Calculated properties

1. MgCdZn₂Si₂O₈ (C2, no. 5), (010) plane strained biaxially by -1.5%: MACE-MPA-0 (machine-learned potential) energy relative to the unstrained structure 1.640 meV/atom, direction-averaged in-plane stress σip (positive for tension) -1.433 GPa
2. ordered InAs₀.₅Sb₀.₅ (P3m1, no. 156): DFT-PBE ΔEf -0.16 eV atom⁻¹
3. Cr₅P₄I₄ (P3m1, no. 156), (0001) plane strained biaxially by +3%: SevenNet-l3i5 (machine-learned potential) volume per atom 24.8 Å3/atom
4. AlTaN₂O (C2/m, no. 12): DFT-PBEsol calculated band gap Eg 1.23 eV
5. Cs3TmFe2O6 (Pnnm): PBE+U unit-cell parameter a 7.599 Å, unit cell dimension b 10.64 Å, unit cell dimension c 6.310 Å
6. In₅GaSe₆, freestanding sheet: HSE06@PBE calculated Eg (direct) 2.514 eV
7. Sn₂S₃O₁₂ (R-3, no. 148), (0001) plane strained biaxially by -3%: rev-vdW-DF2 energy relative to the unstrained structure 2.010 meV/atom, direction-averaged in-plane stress σip (positive for tension) -0.990 GPa
8. Cu3Au-type PtCu₃: PET-MAD-S 1.6 (machine-learned potential) bulk elastic modulus 172 GPa
9. double perovskite Ba₂CaTeO₆: PET-OMat-S (machine-learned potential) volume per atom 15.4 Å3/atom
10. BaSrPb₂O₆ (Fm-3m, no. 225): WC calculated band gap Eg 0.00 eV
11. ordered Hg₀.₅Zn₀.₅S (P3m1, no. 156), (0001) plane strained biaxially by +1.6%: GLLB-SC calculated band gap Eg 1.14 eV
12. SrGeCl₄ (P4/nmm, no. 129): HSE06@PBE calculated band gap Eg 4.11 eV